Calculations on a Cl atom (bonded to 3 Rh of the surface) of the adsorbed product of the step HfCl4 → HfCl3* + Cl* on clean Rh(111) surface (adsorbed at a surface density of 1.01 × 10¹⁴ per cm²) with RPBE ΔSCF on r2SCAN+rVV10 geometries (remark: not checked against measurements; the product may have lower forms) yield a Cl 2p3/2 BE shift (after adding the work function of the surface without adsorbates, reference: Cl attached to Hf in HfCl₄ vapor) of -2.44 eV. Calculations on a Cl atom (bonded to Si, and to Mg of the surface; Cl-Si 2.27 Å, Cl-surface Mg 2.55 Å; one of 2 alike) of intact adsorbed Si2Cl6 on bare MgO(100) surface (adsorbed at a surface density of 0.71 × 10¹⁴ per cm²) with r2SCAN ΔSCF on r2SCAN+rVV10 geometries (remark: not checked against measurements; a bond of the surface opens) yield a Cl 2p3/2 binding energy minus that of Cl bonded to Si in gaseous Si₂Cl₆ of -3.12 eV, a Cl 2p3/2 binding-energy shift excluding final-state relaxation, relative to Cl bound to Si in gaseous Si₂Cl₆ of -1.95 eV and a final-state contribution to the Cl 2p3/2 core-level shift relative to Cl bonded to Si in gas-phase Si₂Cl₆ of -1.17 eV.